compound  symmetry  theory  atomic volume [Å3/atom]
vacancy-ordered double perovskite Rb2TeBr6  Fm-3m, #225  DFT-r2SCAN  35.6